We ran a mean-field microkinetic model on r2SCAN+rVV10//rev-vdW-DF2 (worse than guessing on published processes) on Ru growth on Ru(0001) by thermal ALD, half-cycle A: Ru(CO)5, half-cycle B: HCOOH (doses: 10 Pa for 2 s then 100 Pa for 10 s, with 5 s purges) (remark: this model missed its lab check; the model has no sink for the precursor's carbon, so any that stays limits growth; unlimited, CVD-like growth from an endless supply of gas, with solid C favoured) and found that its net per-cycle Ru growth at 200 °C is 100 atoms/nm² and its net per-cycle Ru growth at 300 °C is 22000 atoms/nm².